First-principles data

rev-vdW-DF2 predicts that the reaction Rh(acac)(cod)* → Rh(cyclo[CH2CH2CHCHCH2CHCHCH])(acac)* + H* on Rh(111) precovered with 1.3 acac per nm² (1.57 nm² cell, acac: acetylacetonate, cod: 1,5-cyclooctadiene) (remark: this method missed its lab check on clean surfaces' barriers) has an activation barrier from the adsorbed reactant of 0.80 eV and an energy of the transition state less that on the clean surface, both relative to the gas of 0.38 eV.